DFT results

an isolated pair of neutral Ni and Ta atoms, lowest electronic state found, head-on collision, by centre-of-mass energy by scalar-relativistic MP2 (remark: not checked against measurements; lacks spin-orbit coupling, which matters here; less sure, as one determinant describes the pair poorly) → classical turning point at 100 eV 1.048 angstrom
argon–manganese neutral-atom pair in isolation, collision: head-on, energy: CM frame, electronic state: lowest found by scalar-relativistic MP2 (remark: not checked against measurements) → classical turning point at 1 eV 2.343 angstrom, classical turning point at 3 eV 1.927 angstrom, classical turning point at 10 eV 1.544 angstrom, classical turning point at 30 eV 1.225 angstrom, classical turning point at 100 eV 0.916 angstrom, classical turning point at 300 eV 0.699 angstrom
nickel–krypton neutral-atom pair in isolation, collision: head-on, energy: CM frame, electronic state: lowest found by scalar-relativistic ωB97M-V (remark: not checked against measurements) → classical turning point at 1 eV 2.065 angstrom, classical turning point at 3 eV 1.771 angstrom, classical turning point at 10 eV 1.510 angstrom, classical turning point at 30 eV 1.271 angstrom, classical turning point at 100 eV 1.010 angstrom, classical turning point at 300 eV 0.800 angstrom
chlorine–rhenium neutral-atom pair in isolation, collision: head-on, energy: CM frame, electronic state: lowest found by scalar-relativistic MP2 (remark: not checked against measurements) → classical turning point at 300 eV 0.827 angstrom, classical turning point at 1000 eV 0.592 angstrom, classical turning point at 3000 eV 0.4191 angstrom
iron–silver neutral-atom pair in isolation, collision: head-on, energy: CM frame, electronic state: lowest found by scalar-relativistic LDA (remark: not checked against measurements) → classical turning point at 1 eV 1.820 angstrom, classical turning point at 3 eV 1.721 angstrom, classical turning point at 10 eV 1.536 angstrom, classical turning point at 30 eV 1.310 angstrom, classical turning point at 100 eV 1.049 angstrom, classical turning point at 300 eV 0.817 angstrom
yttrium–tantalum neutral-atom pair in isolation, collision: head-on, energy: CM frame, electronic state: lowest found by scalar-relativistic PBE0 (remark: not checked against measurements; lacks spin-orbit coupling, which matters here) → classical turning point at 1 eV 1.892 angstrom, classical turning point at 3 eV 1.806 angstrom, classical turning point at 10 eV 1.635 angstrom, classical turning point at 30 eV 1.432 angstrom, classical turning point at 100 eV 1.172 angstrom
chlorine–barium neutral-atom pair in isolation, collision: head-on, energy: CM frame, electronic state: lowest found by scalar-relativistic MP2 (remark: not checked against measurements) → classical turning point at 1 eV 1.961 angstrom, classical turning point at 3 eV 1.885 angstrom, classical turning point at 10 eV 1.711 angstrom, classical turning point at 30 eV 1.467 angstrom, classical turning point at 100 eV 1.156 angstrom, classical turning point at 300 eV 0.861 angstrom
an isolated pair of neutral He and Cl atoms, lowest electronic state found, head-on collision, by centre-of-mass energy by scalar-relativistic PBE0 (remark: not checked against measurements) → classical turning point at 1 eV 1.700 angstrom, classical turning point at 3 eV 1.395 angstrom, classical turning point at 10 eV 1.048 angstrom, classical turning point at 30 eV 0.760 angstrom, classical turning point at 100 eV 0.531 angstrom, classical turning point at 300 eV 0.3492 angstrom
sodium–cobalt neutral-atom pair in isolation, collision: head-on, energy: CM frame, electronic state: lowest found by scalar-relativistic ωB97M-V (remark: not checked against measurements) → classical turning point at 1 eV 1.821 angstrom, classical turning point at 3 eV 1.622 angstrom, classical turning point at 10 eV 1.350 angstrom, classical turning point at 30 eV 1.102 angstrom, classical turning point at 100 eV 0.850 angstrom, classical turning point at 300 eV 0.618 angstrom
technetium–tantalum neutral-atom pair in isolation, collision: head-on, energy: CM frame, electronic state: lowest found by scalar-relativistic r2SCAN (remark: not checked against measurements; r2SCAN's free Tc atom has a configuration that isn't the lowest in CCSD(T); lacks spin-orbit coupling, which matters here) → classical turning point at 1 eV 1.614 angstrom, classical turning point at 3 eV 1.575 angstrom, classical turning point at 10 eV 1.484 angstrom, classical turning point at 30 eV 1.344 angstrom, classical turning point at 100 eV 1.139 angstrom
silicon–argon neutral-atom pair in isolation, collision: head-on, energy: CM frame, electronic state: lowest found by scalar-relativistic r2SCAN (remark: not checked against measurements) → classical turning point at 1 eV 2.064 angstrom, classical turning point at 3 eV 1.795 angstrom, classical turning point at 10 eV 1.499 angstrom, classical turning point at 30 eV 1.237 angstrom, classical turning point at 100 eV 0.941 angstrom, classical turning point at 300 eV 0.651 angstrom
scandium–krypton neutral-atom pair in isolation, collision: head-on, energy: CM frame, electronic state: lowest found by scalar-relativistic PBE0 (remark: not checked against measurements) → classical turning point at 1000 eV 0.549 angstrom, classical turning point at 3000 eV 0.3801 angstrom